Simulation summary

HfCp(NMe2)3 adsorbed on bare GaAs(110) (undissociated, 0.74 molecules/nm²) was studied in r²SCAN+rVV10, where its closest bonding distance of adsorbate N to surface Ga equals 2.05 Å, its largest change in d(Hf–N) from the free to the adsorbed molecule equals 0.248 Å, its largest change in d(Hf–C) from the free to the adsorbed molecule equals -0.046 Å and its largest change in d(C–N) from the free to the adsorbed molecule equals 0.033 Å.

Interstitial He at the coherent twin boundary on (111) in Pt in Fm-3m was studied in PBEsol on r²SCAN geometries (remark: not checked against measurements), where its segregation energy for the most stable site in the planar fault, with negative values meaning binding equals -0.473 eV.